DFT results

At the PET-OMAD-S (machine-learned potential) level, tetragonal Mg2SnGeP4 [#82] shows a compression modulus of 62 GPa.

According to vdW-DF-cx, orthorhombic Ir5Al3 [#65] has an average volume per atom of 14.0 Å^3/atom.

According to HSE06, cubic IrPdCuGa [#216] ((001) biaxial strain, ε = +2%) has a D(E) averaged from about 0.2 eV below to about 0.2 eV above E_F of 0.242 states/eV per atom, a Fermi-surface average of v_F of 7.939 10⁵ m/s, a strain energy per atom of 7.482 meV/atom and an average in-plane stress (σ_xx + σ_yy)/2 (tensile > 0) of 4.540 GPa.

At the LDA level, CO2 [P42/mnm] (at 6 GPa) shows a frequency of the lowest Γ-point optical mode (negative values denote imaginary frequencies) of 170.7 cm⁻¹.

According to r2SCAN+rVV10+SOC, Sn2AsI [R-3m] has a heat of formation of -0.26 eV/atom.

According to PBEsol, 8H-silicon carbide (uniaxial ε_[0001] = +3%, ε_⊥ = 0) has a calculated lowest direct bandgap of 2.714 eV. When unstrained SiC (3C, F-43m) is measured, the smallest direct gap is 5.8 eV (X5v-X1c critical point transition, assigned with band calculation, reflectivity).

According to HSE06+D3(BJ), delta-Sb2Te (+1.6% axial strain in the [1-100] direction) has a D(E) averaged from about 0.2 eV below to about 0.2 eV above E_F of 0.071 states/eV per atom, a strain energy per atom of 1.353 meV/atom and a stress along the uniaxial loading direction (positive for tension) of 0.957 GPa.

At the PET-OMat-S (machine-learned potential) level, monoclinic NaTlFe2S4 [#5] shows an average volume per atom of 22.1 Å^3/atom.

According to LDA, Sn3S4Te2 [P-3m1] has a D(E) averaged from about 0.2 eV below to about 0.2 eV above E_F of 0.334 states/eV per atom.

According to r2SCAN, Ba2GeO4 [I4/mmm] (+2% uniaxial strain along [001]) has a frequency of the lowest Γ-point optical mode (negative values denote imaginary frequencies) of 102.1 cm⁻¹.

At the PBEsol+DMFT level, orthorhombic TiWPtAl3 [#38] shows a largest screened d-shell local moment in the paramagnetic phase of 0.105 μ_B, a largest instantaneous d-electron local moment of 1.603 μ_B and a quasiparticle mass enhancement factor m*/m_b of 1.077.

According to vdW-DF-cx, coesite (silica) ((100) biaxial strain, ε = +2.4%) has a calculated E_g of 5.59 eV. Measurements on unstrained SiO2 (phase not stated) find a band gap of 9.0 eV (indirect).

At the PBEsol level, trigonal MgCdSSe [#156] (pressurized to 2 GPa) shows an average volume per atom of 24.5 Å^3/atom.

According to PET-OMat-S (machine-learned potential), trigonal B4NP2Sb [#156] has a frequency of the lowest Γ-point optical mode (negative values denote imaginary frequencies) of 58.53 cm⁻¹.

According to SCAN, trigonal Ni2CuGa3 [#164] (remark: doubtful: it includes the strain energy of another functional's geometry) has a heat of formation of -0.26 eV/atom.

At the MACE-MPA-0 (machine-learned potential) level, AlYZn4 [P6/mmm] shows a frequency of the lowest Γ-point optical mode (negative values denote imaginary frequencies) of 74.82 cm⁻¹.

According to WC, Ba2SeH2 [I4/mmm] (+0.5% biaxial strain in the (100) plane) has an average volume per atom of 23.6 Å^3/atom.

At the WC level, hexagonal LaPdSn [#189] (+3% axial strain in the [11-20] direction) shows a D(E) averaged from about 0.2 eV below to about 0.2 eV above E_F of 0.299 states/eV per atom.

According to OFR2, ferroelectric LiTaO3 [R3c] has a heat of formation of -2.78 eV/atom. In the lab, LiTaO3 (R3c) shows a formation enthalpy of -1419.2 kJ/mol (hexagonal, 298 K).

At the HSE06 level, Sr2ScNbO6 [C2/m] shows a calculated lowest direct bandgap of 4.573 eV.

At the TASK level, monoclinic Be2Zn3CdSe2Te4 [#5] (+1% axial strain in the [100] direction) shows a calculated E_g of 2.54 eV.

According to PET-OMat-S (machine-learned potential), tetragonal CaTiCu2Ge [#119] has an average volume per atom of 17.8 Å^3/atom.

At the r2SCAN+rVV10 level, trigonal HfSnSe3Te [#156] (remark: without LO-TO splitting) shows a highest phonon wavenumber at q = 0 (without LO–TO splitting) of 253 cm⁻¹.

At the HSE06 level, tetragonal Rb2HgGeSe4 [#121] shows an average volume per atom of 30.8 Å^3/atom.